Calculated properties

transition-state theory on r2SCAN+rVV10 run on amorphous Ta2O5 film surface with an areal OH density of 4.7/nm², tris(acetylacetonato)ruthenium adsorbed, simulation cell cross-section 1.27 nm² (remark: not checked against measurements; crowded by its periodic images; one patch of a glass that a learned potential made; the slab has a lower form) finished: molecular desorption activation energy from the local Arrhenius slope at 250 °C = 1.83 eV, log10 of the prefactor of molecular desorption in s⁻¹ at 250 °C = 21.7, log10 of the first-order rate constant for molecular desorption in s⁻¹ at 150 °C = -0.1, log10 of the first-order rate constant for molecular desorption in s⁻¹ at 250 °C = 4.1, log10 of the first-order rate constant for molecular desorption in s⁻¹ at 350 °C = 6.9, log10 of the first-order rate constant for molecular desorption in s⁻¹ at 450 °C = 8.9
transition-state theory on r2SCAN+rVV10 run on bare (0001) face of ruthenium, bis(2,4-dimethylpentadienyl)ruthenium adsorbed on a full inhibitor layer of (dimethylamino)trimethylsilane (bound by SiMe3(NMe2) → SiC5H14N* + ½ H2; 1.9 per nm²), less one molecule per cell,, simulation cell cross-section 1.57 nm² (remark: not checked against measurements; the inhibitors move aside, over an unknown barrier; with estimated vibrations) finished: molecular desorption activation energy from the local Arrhenius slope at 250 °C = 2.44 eV, log10 of the prefactor of molecular desorption in s⁻¹ at 250 °C = 19.7, log10 of the first-order rate constant for molecular desorption in s⁻¹ at 150 °C = -9.4, log10 of the first-order rate constant for molecular desorption in s⁻¹ at 250 °C = -3.8, log10 of the first-order rate constant for molecular desorption in s⁻¹ at 350 °C = 0.0
transition-state theory on ωB97M-V//r2SCAN+rVV10 run on a-Si3N4 with an areal density of 4.3 per nm² for NH2 and 4.3 per nm² for NH, pivalic acid adsorbed, simulation cell cross-section 1.16 nm² (remark: not checked against measurements; one patch of a glass that a learned potential made; the slab has a lower form) finished: molecular desorption activation energy from the local Arrhenius slope at 250 °C = 0.95 eV, log10 of the first-order rate constant for molecular desorption in s⁻¹ at 150 °C = 6.5, log10 of the first-order rate constant for molecular desorption in s⁻¹ at 250 °C = 8.7, log10 of the first-order rate constant for molecular desorption in s⁻¹ at 350 °C = 10.1, log10 of the first-order rate constant for molecular desorption in s⁻¹ at 450 °C = 11.2
transition-state theory on r2SCAN+rVV10 run on amorphous SiO2 film surface with an areal OH density of 4.1/nm², MoOF4 adsorbed on a full inhibitor layer of acetic acid (bound by AcOH + OH* → C2H3O2* + H2O; 3.4 per nm²), less one molecule per cell,, simulation cell cross-section 1.45 nm² (remark: not checked against measurements; one patch of a glass that a learned potential made; the slab has a lower form; with estimated vibrations) finished: molecular desorption activation energy from the local Arrhenius slope at 400 °C = 1.08 eV, log10 of the prefactor of molecular desorption in s⁻¹ at 400 °C = 17.9, log10 of the first-order rate constant for molecular desorption in s⁻¹ at 250 °C = 7.5, log10 of the first-order rate constant for molecular desorption in s⁻¹ at 400 °C = 9.8, log10 of the first-order rate constant for molecular desorption in s⁻¹ at 550 °C = 11.3
transition-state theory on HSE06-D3(BJ)//r2SCAN+rVV10 run on amorphous Al2O3 film surface with an areal OH density of 7.2/nm², hexafluoroacetylacetone (enol) adsorbed, simulation cell cross-section 1.11 nm² (remark: not checked against measurements; one patch of a glass that a learned potential made; the slab has a lower form) finished: molecular desorption activation energy from the local Arrhenius slope at 250 °C = 1.13 eV, log10 of the first-order rate constant for molecular desorption in s⁻¹ at 150 °C = 5.5, log10 of the first-order rate constant for molecular desorption in s⁻¹ at 250 °C = 8.1, log10 of the first-order rate constant for molecular desorption in s⁻¹ at 350 °C = 9.9, log10 of the first-order rate constant for molecular desorption in s⁻¹ at 450 °C = 11.1
transition-state theory on r2SCAN+rVV10 run on amorphous HfO2 film surface with an areal OH density of 6.7/nm², trichloro(cyclopentadienyl)hafnium adsorbed on a full inhibitor layer of (dimethylamino)trimethylsilane (bound by SiMe3(NMe2) + H* → SiC3H9* + C2H7N; 2.5 per nm²), less one molecule per cell,, simulation cell cross-section 1.19 nm² (remark: not checked against measurements; one patch of a glass that a learned potential made; with estimated vibrations) finished: molecular desorption activation energy from the local Arrhenius slope at 250 °C = 1.31 eV, log10 of the prefactor of molecular desorption in s⁻¹ at 250 °C = 19.9, log10 of the first-order rate constant for molecular desorption in s⁻¹ at 150 °C = 4.3, log10 of the first-order rate constant for molecular desorption in s⁻¹ at 250 °C = 7.3, log10 of the first-order rate constant for molecular desorption in s⁻¹ at 350 °C = 9.3
transition-state theory on rev-vdW-DF2//r2SCAN+rVV10 run on bare (110) face of tungsten, 1-hexene adsorbed, simulation cell cross-section 1.13 nm² (remark: this method missed its lab check on desorption) finished: molecular desorption activation energy from the local Arrhenius slope at 250 °C = 2.15 eV, log10 of the first-order rate constant for molecular desorption in s⁻¹ at 150 °C = -6.4, log10 of the first-order rate constant for molecular desorption in s⁻¹ at 250 °C = -1.5, log10 of the first-order rate constant for molecular desorption in s⁻¹ at 350 °C = 1.8, log10 of the first-order rate constant for molecular desorption in s⁻¹ at 450 °C = 4.2
transition-state theory on rev-vdW-DF2//r2SCAN+rVV10 run on bare (110) face of molybdenum, bis(tert-butylimido)bis(dimethylamido)molybdenum adsorbed, simulation cell cross-section 1.54 nm² (remark: this method missed its lab check on desorption) finished: molecular desorption activation energy from the local Arrhenius slope at 250 °C = 4.70 eV, log10 of the first-order rate constant for molecular desorption in s⁻¹ at 150 °C = -32.1, log10 of the first-order rate constant for molecular desorption in s⁻¹ at 250 °C = -21.3, log10 of the first-order rate constant for molecular desorption in s⁻¹ at 350 °C = -14.1, log10 of the first-order rate constant for molecular desorption in s⁻¹ at 450 °C = -8.9